Computed values

Task: estimate the HSE06 result for a neutral Ga-on-Sb antisite (site 3 of 3) in Ga3Al2P2Sb3 (Cm) (30-atom cell).
Answer: computed widest gap near the Fermi level 0.628 eV and computed gap between filled and empty levels 0.000 eV

Task: estimate the PBEsol result for Ga₃IrY₂ (P6₃/mmc).
Answer: density of states within about 0.4 eV of the Fermi level 0.528 states/eV per atom, shear modulus (Hill average) 73.74 GPa, Young's modulus (Hill average) 182.3 GPa, elastic constant C11 185.8 GPa, elastic constant C12 62.84 GPa and elastic constant C13 76.14 GPa

Q: What does r2SCAN+D3(BJ) give for the neutral point defect Liᵢ in RuScSr₂O₆ (R-3) (supercell of 30 atoms) (remark: not the ground state)?
A: The computed widest gap near the Fermi level is 1.183 eV and the computed gap between filled and empty levels is 0.000 eV.

Task: estimate the r²SCAN result for the neutral point defect V_O in IrScBa₂O₆ (Fm-3m) (supercell of 30 atoms).
Answer: density of states within about 0.4 eV of the Fermi level 0.273 states/eV per atom, spin polarisation near the Fermi level -80.30 %, net spin moment of the cell 6 μB and largest spin moment on one atom 1.116 μB

Q: What does r2SCAN+D3(BJ) give for a neutral V vacancy in VGe2 (I4/mmm) (27-atom cell)?
A: The density of states within about 0.4 eV of the Fermi level is 0.572 states/eV per atom.

Task: estimate the vdW-DF2 result for a (100)-oriented surface of Ir₅V (Cmmm) (t_film = 7.6 Å) (remark: doubtful: it includes the strain energy of another functional's geometry).
Answer: surface energy 2.79 J/m²

Q: What does HSE06 give for a neutral Ru-on-Mn antisite in Mn2RuC6N6 (P-31m) (30-atom cell, from the pure elements)?
A: The formation energy is 3.02 eV.

Task: estimate the PBEsol result for the (100) surface of RaPo3 (P4/mbm) (12.3 Å film).
Answer: ionization energy 4.65 eV

Q: What does vdW-DF3-opt1 give for a (11-20)-oriented surface of RuMoNbC (P-6m2) (t_film = 6.0 Å)?
A: The density of states within about 0.2 eV of the Fermi level is 0.774 states/eV per atom.

Task: estimate the PBEsol result for Pb₄O₇Br (C2/m) (large pair separation) (remark: doubtful).
Answer: interaction energy of the pair (negative for attraction) -0.408 eV

Q: What does BEEF-vdW give for a (100)-oriented surface of Al₃GaLa (I4mm) (t_film = 8.5 Å) (remark: doubtful: it includes the strain energy of another functional's geometry)?
A: The surface energy is 0.98 J/m².

Q: What does r2SCAN+rVV10 give for a (100)-oriented surface of CoMo₂B₂ (Immm) (t_film = 9.4 Å)?
A: The density of states within about 0.2 eV of the Fermi level is 0.548 states/eV per atom.

Q: What does LDA give for CdK₂Cs₂AsP (R3m)?
A: The electron effective mass is 0.28 electron masses.

Task: estimate the WC result for In₃AlZn₄La₄ (Pm).
Answer: density of states within about 0.4 eV of the Fermi level 0.648 states/eV per atom

Task: estimate the r²SCAN result for the neutral point defect Rhᵢ in Al₄RhMg₂Ge₂ (C2/m) (supercell of 36 atoms).
Answer: density of states within about 0.4 eV of the Fermi level 0.180 states/eV per atom

Task: estimate the PBEsol result for a (10-10)-oriented surface of Co₅Fe (P-62m) (t_film = 14.8 Å).
Answer: density of states within about 0.2 eV of the Fermi level 0.987 states/eV per atom, spin polarisation near the Fermi level -62.40 % and largest spin moment on one atom 2.481 μB

Task: estimate the r²SCAN result for Bi₃Sr₃BaLiO₁₂ (R-3m) (remark: doubtful: the cell and its end members may not have kept one structure).
Answer: energy of mixing from LiBa4Bi3O12 and LiSr4Bi3O12 in the Im-3m structure 0.859 meV/atom

Task: estimate the PBEsol result for SnSi13 (Imm2).
Answer: computed gap between filled and empty levels 0.052 eV

Task: estimate the PBEsol result for the neutral point defect V_Cr in CrKSeTe (R3m) (supercell of 28 atoms) (remark: doubtful: the moment doesn't fit the electron count, so bands are partly filled on this k-mesh).
Answer: net spin moment of the cell 15.44 μB and largest spin moment on one atom 2.800 μB

Task: estimate the SevenNet-0 (machine-learned potential) result for Al₂Cu₄AgNi (R3m).
Answer: formation energy -0.16 eV per atom

Q: What does r²SCAN give for the neutral point defect V_Se (next to 1 Cu and 2 Sb) in Cu₂BaSb₂Se₆ (P-1) (supercell of 33 atoms)?
A: The mean outward shift of the defect site's first shell of neighbours is -0.358 Å and the largest shift of a host atom is 1.288 Å.

Task: estimate the r²SCAN result for the point defect Zn_Bi in monoclinic BiBa₂SbO₆ (1 in every 4 substituted).
Answer: substitution energy 0.15 eV

Q: What does PBEsol give for a slab cut parallel to the (10-10) plane of InRuLa₃ (≈13-Å-thick layer with the outermost La substituted by Sc, indices in the ordered crystal's lattice basis)?
A: The mean distance to the nearest neighbour is 2.830 Å, the height between the outermost atoms is 10.52 Å and the distance from a replaced site to the nearest atom of the rest of the film is 2.451 Å.

Q: What does r2SCAN+rVV10 give for Re₂VO₈ (P-3m1)?
A: The computed band gap is 0.29 eV.